Relaxed structures from a DFT study of an adlayer of Cp on Si/Ti-terminated C54-TiSi2(131) (axes a < b < c)

They can include metastable forms and reference structures, such as a clean host or a free molecule. Learned potentials proposed many of the starting structures, and made any amorphous part.

A slab (C25H25Si80Ti40), relaxed in rev-vdW-DF2 with the first 60 atoms held:
170
Lattice="15.1954 0 0 -5.8496 12.1247 0 0 0 27.5" pbc="T T F"
Si 11.738 0.119 6.04
Si 14.413 0.924 6
Ti 1.853 1.734 6.02
Si 4.489 2.544 6.04
Si 7.165 3.349 6
Ti 9.801 4.159 6.02
Si 12.437 4.969 6.04
Si -0.084 5.774 6
Ti 2.553 6.584 6.02
Si 5.189 7.394 6.04
Si 7.864 8.199 6
Ti 10.5 9.009 6.02
Si -2.059 9.819 6.04
Si 0.616 10.623 6
Ti 3.252 11.434 6.02
Si 3.791 0.17 6.575
Ti 6.427 0.98 6.595
Si 9.063 1.79 6.615
Si 11.738 2.595 6.575
Ti -0.821 3.405 6.595
Si 1.815 4.215 6.615
Si 4.49 5.019 6.575
Ti 7.126 5.83 6.595
Si 9.763 6.64 6.615
Si -2.758 7.444 6.575
Ti -0.122 8.255 6.595
Si 2.514 9.065 6.615
Si 5.189 9.869 6.575
Ti 7.826 10.679 6.595
Si -4.734 11.49 6.615
Si 10.264 0.332 8.302
Ti 12.9 1.142 8.322
Si 0.341 1.952 8.342
Si 3.016 2.757 8.302
Ti 5.652 3.567 8.322
Si 8.288 4.377 8.342
Si 10.963 5.181 8.302
Ti -1.596 5.992 8.322
Si 1.04 6.802 8.342
Si 3.715 7.606 8.302
Ti 6.351 8.417 8.322
Si 8.988 9.227 8.342
Si -3.533 10.031 8.302
Ti -0.897 10.842 8.322
Si 1.74 11.652 8.342
Ti 2.279 0.388 8.898
Si 4.915 1.198 8.918
Si 7.59 2.002 8.878
Ti 10.226 2.812 8.898
Si 12.862 3.623 8.918
Si 0.342 4.427 8.878
Ti 2.978 5.237 8.898
Si 5.614 6.048 8.918
Si 8.289 6.852 8.878
Ti 10.925 7.662 8.898
Si -1.634 8.473 8.918
Si 1.041 9.277 8.878
Ti 3.677 10.087 8.898
Si 6.313 10.898 8.918
Si 8.988 11.702 8.878
Ti 8.745 0.552 10.647
Si 14.076 2.163 10.627
Si 6.802 4.571 10.635
Si -0.43 7.015 10.628
Ti 2.182 7.842 10.65
Si 0.274 11.857 10.61
Si 11.381 1.366 10.679
Ti 1.486 3.002 10.678
Si 4.084 3.797 10.724
Ti 9.412 5.409 10.674
Si 12.037 6.227 10.71
Si 4.823 8.646 10.701
Si 7.518 9.425 10.674
Ti 10.122 10.267 10.693
Si -2.459 11.071 10.711
Ti 6.083 2.191 11.141
Ti -1.169 4.644 11.147
Ti 6.794 7.036 11.135
Ti -0.45 9.504 11.136
Ti 7.507 11.909 11.134
Si 3.43 1.434 11.201
Si 11.367 3.871 11.218
Si 4.14 6.292 11.211
Si -3.118 8.713 11.196
Si 4.86 11.117 11.18
Si 0.778 0.617 11.313
Si 8.694 3.03 11.266
Si 1.461 5.472 11.294
Si 9.421 7.873 11.304
Si 2.149 10.319 11.281
Si 9.976 1.566 12.839
Si 3.405 8.805 12.826
Ti 12.547 2.404 12.867
Ti 5.286 4.779 12.871
Si 10.683 6.351 12.946
Ti -1.977 7.224 12.87
Si 0.581 8.041 12.922
Ti -1.232 12.077 12.858
Si 7.213 0.713 12.983
Si -0.099 3.174 12.959
Si 2.746 4.039 12.98
Si 7.828 5.589 13.037
Ti 5.916 9.682 13.018
Si 8.587 10.461 12.998
Si -3.79 11.275 12.982
Si 7.153 3.152 13.35
Si 7.881 8.032 13.338
Si 11.927 0.056 13.361
Si 14.416 0.763 13.402
Si 4.665 2.389 13.425
Si -0.068 5.61 13.389
Si -1.835 9.682 13.387
Si 12.664 4.815 13.503
Si 5.427 7.175 13.459
Si 0.665 10.48 13.488
Ti 3.474 11.307 13.575
Ti 1.91 1.669 13.8
Ti 9.802 3.991 13.79
Ti 10.594 8.886 13.755
Ti 2.503 6.597 13.874
H 4.677 8.944 15.261
C 5.005 9.962 15.411
H 8.957 1.553 15.536
H 11.571 2.276 15.641
C 9.347 2.554 15.681
C 10.711 2.938 15.73
H 1.445 4.015 15.66
H 10.979 6.514 15.731
H 0.334 8.075 15.656
H 2.754 9.142 15.73
C 0.667 1.962 15.839
H -0.408 2.118 15.84
C 1.65 2.971 15.779
C 1.264 7.521 15.752
C 10.827 7.575 15.759
C 2.559 8.085 15.795
H -2.27 8.309 15.83
C 9.586 8.259 15.843
C -3.333 8.53 15.791
H 7.157 9.57 15.768
C -3.922 9.815 15.839
C 6.324 10.263 15.838
C 4.163 11.073 15.815
C 1.334 0.72 15.945
C 2.924 2.364 15.869
H 3.883 2.874 15.898
H 7.472 3.745 15.949
C 8.557 3.712 15.879
H 8.605 7.8 15.927
C 9.858 9.647 15.884
H -3.366 10.735 15.915
H 3.533 0.232 16.046
C 2.732 0.963 15.958
C 10.759 4.333 15.971
C 1.387 6.132 15.989
C 3.489 7.047 16.048
H 9.107 10.422 15.991
H 3.071 11.035 15.961
H -5.016 11.898 16.037
C 9.425 4.814 16.052
H 11.679 4.888 16.128
H 0.541 5.468 16.135
C 2.772 5.831 16.146
H 4.561 7.148 16.195
H 9.1 5.82 16.279
H 3.209 4.872 16.393
C 6.316 11.512 16.489
C 4.997 11.984 16.51
H 7.178 12.018 16.922
H 10.51 0.764 17.005

A slab (C25H25Si80Ti40), relaxed in rev-vdW-DF2 with the first 60 atoms held:
170
Lattice="15.1954 0 0 -5.8496 12.1247 0 0 0 27.5" pbc="T T F"
Si 11.738 0.119 6.04
Si 14.413 0.924 6
Ti 1.853 1.734 6.02
Si 4.489 2.544 6.04
Si 7.165 3.349 6
Ti 9.801 4.159 6.02
Si 12.437 4.969 6.04
Si -0.084 5.774 6
Ti 2.553 6.584 6.02
Si 5.189 7.394 6.04
Si 7.864 8.199 6
Ti 10.5 9.009 6.02
Si -2.059 9.819 6.04
Si 0.616 10.623 6
Ti 3.252 11.434 6.02
Si 3.791 0.17 6.575
Ti 6.427 0.98 6.595
Si 9.063 1.79 6.615
Si 11.738 2.595 6.575
Ti -0.821 3.405 6.595
Si 1.815 4.215 6.615
Si 4.49 5.019 6.575
Ti 7.126 5.83 6.595
Si 9.763 6.64 6.615
Si -2.758 7.444 6.575
Ti -0.122 8.255 6.595
Si 2.514 9.065 6.615
Si 5.189 9.869 6.575
Ti 7.826 10.679 6.595
Si -4.734 11.49 6.615
Si 10.264 0.332 8.302
Ti 12.9 1.142 8.322
Si 0.341 1.952 8.342
Si 3.016 2.757 8.302
Ti 5.652 3.567 8.322
Si 8.288 4.377 8.342
Si 10.963 5.181 8.302
Ti -1.596 5.992 8.322
Si 1.04 6.802 8.342
Si 3.715 7.606 8.302
Ti 6.351 8.417 8.322
Si 8.988 9.227 8.342
Si -3.533 10.031 8.302
Ti -0.897 10.842 8.322
Si 1.74 11.652 8.342
Ti 2.279 0.388 8.898
Si 4.915 1.198 8.918
Si 7.59 2.002 8.878
Ti 10.226 2.812 8.898
Si 12.862 3.623 8.918
Si 0.342 4.427 8.878
Ti 2.978 5.237 8.898
Si 5.614 6.048 8.918
Si 8.289 6.852 8.878
Ti 10.925 7.662 8.898
Si -1.634 8.473 8.918
Si 1.041 9.277 8.878
Ti 3.677 10.087 8.898
Si 6.313 10.898 8.918
Si 8.988 11.702 8.878
Ti 8.749 0.546 10.64
Si 14.066 2.16 10.611
Si 6.818 4.567 10.621
Si -0.441 7.01 10.629
Ti 2.174 7.836 10.644
Si 0.257 11.863 10.635
Si 11.38 1.361 10.677
Ti 1.484 2.986 10.681
Si 4.103 3.796 10.708
Ti 9.42 5.413 10.67
Si 12.032 6.222 10.718
Si 4.828 8.655 10.693
Si 7.508 9.435 10.665
Ti 10.122 10.259 10.67
Si -2.442 11.056 10.693
Ti -1.17 4.629 11.149
Ti 6.783 7.039 11.136
Ti -0.445 9.486 11.146
Si 3.415 1.388 11.156
Ti 6.066 2.19 11.241
Si 8.725 3.023 11.244
Si 11.37 3.864 11.205
Si 4.122 6.298 11.221
Si -3.117 8.71 11.198
Si 4.853 11.123 11.195
Ti 7.5 11.925 11.164
Si 0.727 0.61 11.285
Si 1.455 5.471 11.264
Si 9.413 7.878 11.291
Si 2.131 10.315 11.289
Ti 5.317 4.827 12.839
Si 3.402 8.782 12.808
Si 7.262 0.697 12.946
Si 9.977 1.572 12.87
Ti 12.561 2.408 12.861
Ti -1.967 7.218 12.865
Si 8.57 10.484 12.948
Si -3.811 11.242 12.868
Si -0.063 3.172 12.985
Si 2.665 4.057 12.974
Si 7.842 5.647 13.048
Si 10.677 6.404 12.974
Si 0.589 8.019 12.959
Ti 5.903 9.703 13.046
Ti -1.29 12.113 12.962
Si 7.287 3.239 13.263
Si 7.884 8.063 13.315
Si 11.908 0.071 13.403
Si 4.492 2.532 13.429
Si -0.087 5.606 13.363
Si -1.85 9.642 13.4
Si 14.472 0.808 13.498
Ti 1.954 1.628 13.516
Si 12.617 4.832 13.46
Si 5.431 7.205 13.484
Si 0.675 10.442 13.46
Ti 3.435 11.304 13.558
Ti 9.826 4.026 13.782
Ti 2.556 6.531 13.838
Ti 10.504 8.949 13.778
H 4.106 9.056 15.247
C 4.619 9.986 15.421
H 6.097 0.648 15.524
C 5.072 1.01 15.49
C 4.682 2.42 15.518
C 3.916 0.227 15.6
H 9.051 1.66 15.627
C 3.24 2.423 15.745
H 11.647 2.436 15.705
C 9.417 2.674 15.733
H 8.615 10.469 15.729
H -1.935 11.272 15.707
C 2.787 1.105 15.768
C 10.775 3.086 15.765
H 0.186 7.104 15.82
C 9.418 8.378 15.843
H 6.686 9.239 15.772
C 9.462 9.793 15.75
C 5.985 10.07 15.81
C -4.371 10.183 15.796
H -4.024 11.198 15.803
C 3.976 11.205 15.837
H 5.338 3.196 15.912
C 8.607 3.829 15.868
H 7.523 3.85 15.935
C 10.797 4.495 15.922
H 1.19 4.625 15.865
C 1.782 5.537 15.89
C 1.242 6.849 15.859
C 2.313 7.771 15.939
H 8.515 7.779 15.921
C 10.757 7.901 15.928
C -3.576 9.021 15.93
H 1.764 0.827 16.033
H 2.637 3.29 15.973
C 9.456 4.954 15.981
H 11.704 5.084 16.028
C 3.195 5.652 15.981
H 11.075 6.877 16.05
C 3.517 7.029 16.03
H 2.2 8.851 15.967
H -2.497 8.981 16.048
H 2.887 11.329 15.951
H 3.922 4.853 16.056
H 9.119 5.968 16.143
H 4.52 7.418 16.171
C 6.185 11.314 16.45
C 4.96 11.992 16.491
H 7.123 11.69 16.855
H 10.643 0.829 16.964

A slab (C30H30Si80Ti40), relaxed in rev-vdW-DF2 with the first 60 atoms held:
180
Lattice="15.1954 0 0 -5.8496 12.1247 0 0 0 27.5" pbc="T T F"
Si 11.738 0.119 6.04
Si 14.413 0.924 6
Ti 1.853 1.734 6.02
Si 4.489 2.544 6.04
Si 7.165 3.349 6
Ti 9.801 4.159 6.02
Si 12.437 4.969 6.04
Si -0.084 5.774 6
Ti 2.553 6.584 6.02
Si 5.189 7.394 6.04
Si 7.864 8.199 6
Ti 10.5 9.009 6.02
Si -2.059 9.819 6.04
Si 0.616 10.623 6
Ti 3.252 11.434 6.02
Si 3.791 0.17 6.575
Ti 6.427 0.98 6.595
Si 9.063 1.79 6.615
Si 11.738 2.595 6.575
Ti -0.821 3.405 6.595
Si 1.815 4.215 6.615
Si 4.49 5.019 6.575
Ti 7.126 5.83 6.595
Si 9.763 6.64 6.615
Si -2.758 7.444 6.575
Ti -0.122 8.255 6.595
Si 2.514 9.065 6.615
Si 5.189 9.869 6.575
Ti 7.826 10.679 6.595
Si -4.734 11.49 6.615
Si 10.264 0.332 8.302
Ti 12.9 1.142 8.322
Si 0.341 1.952 8.342
Si 3.016 2.757 8.302
Ti 5.652 3.567 8.322
Si 8.288 4.377 8.342
Si 10.963 5.181 8.302
Ti -1.596 5.992 8.322
Si 1.04 6.802 8.342
Si 3.715 7.606 8.302
Ti 6.351 8.417 8.322
Si 8.988 9.227 8.342
Si -3.533 10.031 8.302
Ti -0.897 10.842 8.322
Si 1.74 11.652 8.342
Ti 2.279 0.388 8.898
Si 4.915 1.198 8.918
Si 7.59 2.002 8.878
Ti 10.226 2.812 8.898
Si 12.862 3.623 8.918
Si 0.342 4.427 8.878
Ti 2.978 5.237 8.898
Si 5.614 6.048 8.918
Si 8.289 6.852 8.878
Ti 10.925 7.662 8.898
Si -1.634 8.473 8.918
Si 1.041 9.277 8.878
Ti 3.677 10.087 8.898
Si 6.313 10.898 8.918
Si 8.988 11.702 8.878
Si 14.055 2.154 10.601
Si 6.802 4.572 10.63
Si -0.437 7 10.623
Ti 2.197 7.822 10.643
Si 0.273 11.835 10.615
Ti 8.73 0.544 10.696
Si 11.362 1.365 10.698
Ti 1.475 2.99 10.653
Si 4.11 3.788 10.684
Ti 9.401 5.424 10.68
Si 12.002 6.183 10.717
Si 4.82 8.636 10.693
Si 7.511 9.473 10.655
Ti 10.149 10.265 10.661
Si -2.418 11.069 10.679
Ti 6.808 7.061 11.121
Si -3.12 8.631 11.054
Si 0.767 0.616 11.232
Si 3.443 1.433 11.16
Ti 6.055 2.179 11.188
Si 11.322 3.847 11.218
Ti -1.202 4.632 11.176
Si 4.137 6.276 11.166
Si 2.181 10.282 11.216
Si 4.843 11.097 11.156
Si 8.684 3.038 11.269
Si 1.435 5.471 11.27
Si 9.389 7.901 11.31
Ti -0.424 9.466 11.301
Ti 7.48 11.935 11.374
Ti 12.571 2.441 12.841
Ti -1.971 7.218 12.84
Si 2.705 4.038 12.878
Ti 5.268 4.815 12.861
Si 0.736 7.912 12.945
Si 3.401 8.831 12.907
Ti -1.257 12.11 12.872
Si 7.219 0.727 12.99
Si 9.894 1.63 12.968
Si -0.001 3.243 12.968
Si 7.815 5.618 13.005
Si 10.636 6.42 12.977
Ti 5.977 9.712 12.976
Si 8.67 10.397 12.961
Si -3.958 11.364 12.955
Si -2.22 9.726 13.053
Si 7.137 3.185 13.339
Si 5.369 7.267 13.312
Si 4.566 2.45 13.428
Si 7.868 8.004 13.427
Ti 3.376 11.323 13.44
Si 11.71 0.139 13.508
Si 14.611 0.968 13.492
Ti 1.98 1.695 13.486
Si 12.512 4.856 13.478
Si -0.186 5.587 13.452
Si 0.817 10.453 13.534
Ti 2.735 6.481 13.778
Ti 10.631 8.946 13.841
Ti 9.741 4.06 13.856
H -1.782 11.89 14.899
H -0.625 9.505 15.378
C -0.785 11.736 15.354
C -0.316 0.981 15.531
C 5.29 9.754 15.546
H 7.444 10.238 15.548
C -0.09 10.454 15.474
C 6.413 10.576 15.493
C 5.972 11.98 15.542
H 1.881 0.365 15.61
H 5.317 8.674 15.626
H 8.436 1.891 15.7
H 3.679 4.227 15.727
H 1.039 4.775 15.672
C 1.832 5.504 15.746
C 4.123 10.582 15.679
C 4.517 11.913 15.724
H 14.446 0.004 15.768
C 1.138 1.147 15.77
C 8.973 2.827 15.82
C 3.223 5.213 15.774
H 11.057 6.615 15.787
C 10.946 7.683 15.831
H -2.12 8.292 15.757
C -3.166 8.586 15.785
H 3.096 10.26 15.823
H 11.136 2.255 15.921
C 10.374 3.024 15.925
C 8.351 4.095 15.892
H 7.28 4.283 15.867
C 3.917 6.436 15.933
C 1.668 6.908 15.86
H 0.721 7.438 15.924
C -3.684 9.9 15.899
H 9.728 0.618 15.991
C 9.355 5.073 16.038
H 4.993 6.538 16.046
C 2.962 7.482 15.968
C 9.75 8.431 16.006
C 10.103 9.8 16.041
H -3.087 10.801 15.984
H 12.411 0.593 16.08
C 10.612 4.414 16.07
H 8.745 8.041 16.137
H 3.176 8.523 16.144
C 5.685 0.529 16.193
C -0.918 2.144 16.185
H 13.217 2.385 16.201
H 11.592 4.856 16.228
H 9.155 6.126 16.156
H 5.432 1.586 16.274
H 9.435 10.623 16.255
C 1.341 2.325 16.463
C 0.889 10.651 16.523
C 0.066 2.936 16.72
H 2.305 2.706 16.798
H 1.51 9.864 16.946
C 0.87 11.98 16.911
H -0.091 3.875 17.247
H 7.37 0.313 17.656

A slab (C30H30Si80Ti40), relaxed in rev-vdW-DF2 with the first 60 atoms held:
180
Lattice="15.1954 0 0 -5.8496 12.1247 0 0 0 27.5" pbc="T T F"
Si 11.738 0.119 6.04
Si 14.413 0.924 6
Ti 1.853 1.734 6.02
Si 4.489 2.544 6.04
Si 7.165 3.349 6
Ti 9.801 4.159 6.02
Si 12.437 4.969 6.04
Si -0.084 5.774 6
Ti 2.553 6.584 6.02
Si 5.189 7.394 6.04
Si 7.864 8.199 6
Ti 10.5 9.009 6.02
Si -2.059 9.819 6.04
Si 0.616 10.623 6
Ti 3.252 11.434 6.02
Si 3.791 0.17 6.575
Ti 6.427 0.98 6.595
Si 9.063 1.79 6.615
Si 11.738 2.595 6.575
Ti -0.821 3.405 6.595
Si 1.815 4.215 6.615
Si 4.49 5.019 6.575
Ti 7.126 5.83 6.595
Si 9.763 6.64 6.615
Si -2.758 7.444 6.575
Ti -0.122 8.255 6.595
Si 2.514 9.065 6.615
Si 5.189 9.869 6.575
Ti 7.826 10.679 6.595
Si -4.734 11.49 6.615
Si 10.264 0.332 8.302
Ti 12.9 1.142 8.322
Si 0.341 1.952 8.342
Si 3.016 2.757 8.302
Ti 5.652 3.567 8.322
Si 8.288 4.377 8.342
Si 10.963 5.181 8.302
Ti -1.596 5.992 8.322
Si 1.04 6.802 8.342
Si 3.715 7.606 8.302
Ti 6.351 8.417 8.322
Si 8.988 9.227 8.342
Si -3.533 10.031 8.302
Ti -0.897 10.842 8.322
Si 1.74 11.652 8.342
Ti 2.279 0.388 8.898
Si 4.915 1.198 8.918
Si 7.59 2.002 8.878
Ti 10.226 2.812 8.898
Si 12.862 3.623 8.918
Si 0.342 4.427 8.878
Ti 2.978 5.237 8.898
Si 5.614 6.048 8.918
Si 8.289 6.852 8.878
Ti 10.925 7.662 8.898
Si -1.634 8.473 8.918
Si 1.041 9.277 8.878
Ti 3.677 10.087 8.898
Si 6.313 10.898 8.918
Si 8.988 11.702 8.878
Ti 8.76 0.547 10.628
Si 14.067 2.182 10.633
Si 6.798 4.567 10.635
Si -0.416 7.023 10.63
Si 0.286 11.841 10.602
Si 11.388 1.37 10.67
Ti 1.484 3.006 10.68
Si 4.073 3.794 10.727
Ti 9.405 5.407 10.667
Si 12.02 6.179 10.702
Ti 2.196 7.837 10.651
Si 4.831 8.642 10.697
Si 7.516 9.433 10.667
Ti 10.117 10.268 10.702
Si -2.439 11.084 10.698
Si -3.139 8.62 11.047
Ti 6.061 2.188 11.143
Ti 6.799 7.037 11.121
Ti 7.503 11.924 11.13
Si 3.419 1.423 11.231
Si 11.345 3.856 11.225
Ti -1.175 4.656 11.172
Si 4.15 6.284 11.201
Si 2.214 10.311 11.213
Si 4.884 11.124 11.172
Si 0.77 0.626 11.256
Si 8.691 3.025 11.252
Si 1.457 5.474 11.322
Si 9.394 7.871 11.304
Ti -0.44 9.499 11.317
Si 9.973 1.569 12.823
Ti -1.972 7.215 12.847
Si 3.408 8.822 12.826
Si 7.279 0.738 12.893
Ti 12.546 2.418 12.87
Ti 5.277 4.765 12.873
Si 10.666 6.338 12.915
Ti -1.191 12.052 12.863
Si -0.09 3.202 12.976
Si 2.741 4.015 12.996
Si 0.704 7.984 12.969
Si -2.304 9.735 13.038
Ti 5.922 9.69 13.01
Si 8.54 10.474 13.004
Si 7.809 5.607 13.05
Si -4.003 11.373 13.071
Si 7.157 3.164 13.316
Si 11.948 0.072 13.372
Si 14.421 0.791 13.386
Si 5.453 7.172 13.42
Si 7.871 8.041 13.351
Si 4.651 2.375 13.459
Si 12.622 4.828 13.526
Si -0.087 5.611 13.456
Si 0.846 10.592 13.574
Ti 3.49 11.312 13.557
Ti 10.54 8.871 13.739
Ti 9.761 3.971 13.796
Ti 1.834 1.665 13.857
Ti 2.672 6.567 13.876
H -1.286 11.631 14.887
H 4.793 9.011 15.146
C -0.269 11.204 15.171
C 5.072 10.031 15.372
H 9.047 1.439 15.486
H 10.424 6.427 15.528
H -2.423 7.665 15.576
C -3.399 8.152 15.632
H 11.588 2.354 15.691
C 9.352 2.464 15.655
H 0.117 3.404 15.737
C 10.557 7.481 15.652
H -0.912 9.083 15.666
H 6.587 1.032 15.754
C 0.884 2.636 15.793
C 2.297 2.82 15.823
C 10.679 2.951 15.758
H 2.831 3.746 15.757
H 0.461 7.502 15.843
H 2.625 9.069 15.816
C -3.659 9.535 15.797
H 7.25 9.778 15.789
C 4.149 11.059 15.805
C 0.636 1.249 15.944
H 7.381 3.495 15.909
C 8.465 3.55 15.85
C 1.49 7.165 15.867
C 2.641 7.99 15.86
C 9.529 8.431 15.862
C 10.131 9.711 15.938
H -2.883 10.288 15.863
C 6.351 10.377 15.895
H 3.051 10.969 15.863
C 6.358 0.004 16.029
H -0.343 0.785 16.038
C 2.91 1.561 16.007
C 10.61 4.343 16.016
C 1.91 5.824 16.024
C 3.771 7.153 16.012
H 8.479 8.197 16.013
C -0.392 9.977 15.997
C 1.887 0.593 16.065
H 3.973 1.379 16.138
C 9.236 4.714 16.065
H 1.24 4.986 16.142
C 3.329 5.815 16.092
H 4.807 7.457 16.129
H 9.603 10.643 16.11
H 11.472 4.976 16.206
H 3.996 4.974 16.257
H 8.817 5.686 16.301
H -3.82 11.682 16.304
C 6.232 11.571 16.622
C 4.886 11.968 16.599
H 10.324 0.696 17.129
H 7.037 12.093 17.139
C 0.294 10.15 17.168
C 0.838 11.488 17.194
H 0.44 9.397 17.941
H 1.428 11.908 18.008

A slab (C30H30Si80Ti40), relaxed in rev-vdW-DF2 with the first 60 atoms held:
180
Lattice="15.1954 0 0 -5.8496 12.1247 0 0 0 27.5" pbc="T T F"
Si 11.738 0.119 6.04
Si 14.413 0.924 6
Ti 1.853 1.734 6.02
Si 4.489 2.544 6.04
Si 7.165 3.349 6
Ti 9.801 4.159 6.02
Si 12.437 4.969 6.04
Si -0.084 5.774 6
Ti 2.553 6.584 6.02
Si 5.189 7.394 6.04
Si 7.864 8.199 6
Ti 10.5 9.009 6.02
Si -2.059 9.819 6.04
Si 0.616 10.623 6
Ti 3.252 11.434 6.02
Si 3.791 0.17 6.575
Ti 6.427 0.98 6.595
Si 9.063 1.79 6.615
Si 11.738 2.595 6.575
Ti -0.821 3.405 6.595
Si 1.815 4.215 6.615
Si 4.49 5.019 6.575
Ti 7.126 5.83 6.595
Si 9.763 6.64 6.615
Si -2.758 7.444 6.575
Ti -0.122 8.255 6.595
Si 2.514 9.065 6.615
Si 5.189 9.869 6.575
Ti 7.826 10.679 6.595
Si -4.734 11.49 6.615
Si 10.264 0.332 8.302
Ti 12.9 1.142 8.322
Si 0.341 1.952 8.342
Si 3.016 2.757 8.302
Ti 5.652 3.567 8.322
Si 8.288 4.377 8.342
Si 10.963 5.181 8.302
Ti -1.596 5.992 8.322
Si 1.04 6.802 8.342
Si 3.715 7.606 8.302
Ti 6.351 8.417 8.322
Si 8.988 9.227 8.342
Si -3.533 10.031 8.302
Ti -0.897 10.842 8.322
Si 1.74 11.652 8.342
Ti 2.279 0.388 8.898
Si 4.915 1.198 8.918
Si 7.59 2.002 8.878
Ti 10.226 2.812 8.898
Si 12.862 3.623 8.918
Si 0.342 4.427 8.878
Ti 2.978 5.237 8.898
Si 5.614 6.048 8.918
Si 8.289 6.852 8.878
Ti 10.925 7.662 8.898
Si -1.634 8.473 8.918
Si 1.041 9.277 8.878
Ti 3.677 10.087 8.898
Si 6.313 10.898 8.918
Si 8.988 11.702 8.878
Si 14.062 2.172 10.612
Si 6.8 4.561 10.638
Si -0.427 7.018 10.626
Ti 2.202 7.831 10.641
Si 7.517 9.435 10.637
Si 0.289 11.844 10.603
Ti 8.742 0.549 10.681
Si 11.363 1.376 10.706
Ti 1.479 3.009 10.66
Si 4.079 3.788 10.727
Ti 9.401 5.414 10.667
Si 12.019 6.182 10.703
Si 4.824 8.631 10.684
Ti 10.146 10.262 10.659
Si -2.415 11.076 10.678
Ti 6.8 7.044 11.122
Si -3.143 8.616 11.056
Si 4.849 11.094 11.144
Si 0.776 0.617 11.214
Si 3.406 1.417 11.193
Ti 6.054 2.17 11.202
Si 11.333 3.862 11.232
Ti -1.19 4.655 11.168
Si 4.145 6.276 11.184
Si 2.191 10.297 11.22
Ti 7.478 11.904 11.229
Si 8.691 3.034 11.284
Si 1.448 5.475 11.287
Si 9.389 7.886 11.305
Ti -0.424 9.489 11.287
Ti 12.563 2.441 12.845
Si -0.087 3.243 12.945
Ti 5.263 4.793 12.875
Si 10.656 6.373 12.92
Ti -1.976 7.242 12.857
Si 0.716 7.962 12.92
Si 3.439 8.833 12.851
Si 8.625 10.397 12.924
Ti -1.205 12.122 12.862
Si 7.28 0.725 12.988
Si 9.937 1.623 12.951
Si 2.687 4.06 12.983
Si 7.806 5.611 13.018
Ti 5.969 9.697 12.965
Si -2.245 9.802 12.987
Si -3.979 11.406 13.027
Si 14.514 0.837 13.251
Si 11.8 0.122 13.432
Si 4.521 2.454 13.405
Si 7.133 3.18 13.353
Si 5.41 7.215 13.376
Si 7.879 8.012 13.393
Si 12.602 4.847 13.525
Si -0.1 5.623 13.459
Si 0.839 10.483 13.521
Ti 3.437 11.326 13.492
Ti 10.628 8.915 13.718
Ti 1.784 1.698 13.858
Ti 9.743 4.058 13.853
Ti 2.651 6.561 13.856
H -1.662 12.068 14.944
C -0.651 11.863 15.344
H 7.668 10.302 15.419
C 6.654 10.688 15.437
H -2.16 7.856 15.462
C -3.156 8.305 15.537
H 3.07 9.033 15.546
H -0.655 9.629 15.45
C -0.054 10.541 15.502
H 8.677 1.783 15.647
H -0.389 3.093 15.618
H 2.121 4.023 15.607
H 10.749 6.527 15.553
H 5.454 8.847 15.621
C 5.48 9.926 15.553
C 6.295 12.096 15.557
C 0.521 2.507 15.726
C 10.828 7.588 15.65
H 0.622 7.95 15.743
C 2.864 7.999 15.734
C -3.462 9.68 15.711
H -2.729 10.474 15.723
C 9.114 2.764 15.802
C 1.843 3.009 15.781
C 1.569 7.424 15.793
C 4.391 10.822 15.82
H 12.835 0.746 15.886
C 0.595 1.106 15.925
H 11.348 2.454 15.896
C 10.487 3.112 15.914
H 7.272 4.027 15.887
C 8.357 3.954 15.901
C 9.777 8.502 15.909
C 10.338 9.8 15.938
C 4.884 12.117 15.868
H 14.943 0.433 16.013
C 2.729 1.943 16.038
C 3.813 6.978 15.968
C 5.95 0.645 16.09
C 1.96 0.758 16.112
H 5.818 1.726 16.111
C 10.568 4.511 16.084
C 9.246 5.035 16.063
C 3.116 5.766 16.146
C 1.722 6.045 16.058
H 4.89 7.075 16.05
H 8.736 8.251 16.098
H 3.38 10.58 16.134
H 9.801 10.716 16.148
H 10.17 0.851 16.189
H 3.796 2.021 16.203
H 0.901 5.359 16.233
H 8.933 6.062 16.2
H 11.498 5.042 16.264
H 3.594 4.821 16.385
H -3.517 11.916 16.407
C 0.995 10.707 16.486
C 1.109 12.052 16.793
H 1.571 9.893 16.918
H 7.685 0.368 17.475
